First-principles data

compound	system	theory	remark	bulk-to-segregation-site energy difference for the solute, substitutional in bulk Al₃Sc as reference (negative = exothermic segregation) [eV]
Ru substituting for Sc at the Σ3 (112)[1-10] symmetric tilt grain boundary in L12 Al3Sc	substituting for Sc 1.5 Å from the boundary plane, one solute atom per 1.64 nm²	r2SCAN	not checked against measurements	-0.71